Computed values

DD-r²SCANH gives Rb3AuCl2 (Immm) a computed E_g (direct) of 5.320 eV.

DFT-HSE06 predicts that Nb8Ga (Fmmm) has an average volume per atom of 18 Å3/atom.

AM05 predicts that YGaV2O8 (I-4) has a conduction-band effective mass of 3.01 m_0.

DFT-HSE06 gives LiMn3S4F2 (P-3m1) (remark: doubtful: it includes the strain energy of another functional's geometry) a heat of formation of -1.4 eV/atom.